| Formula | Space group | Functional | Longest distance from Ni to its first shell of neighbours [Å] |
|---|---|---|---|
| orthorhombic Mn2FeNi9 | Cmmm, orthorhombic | DFT-PBEsol | 2.494 |